DFT results

1. solid Bi(C3HF6O)3(py)2 (C3HF6O has SMILES [O-]C(C(F)(F)F)C(F)(F)F), molecular crystal, space group P32, 3 formula units per primitive cell: rev-vdW-DF2 (remark: this method missed its lab check on differences between like compounds; probably too high, as the crystal has no thermal expansion or disorder; a very soft mode may overstate the entropy and pressure) sublimation entropy at 298 K and 1 bar 297 J/(mol K)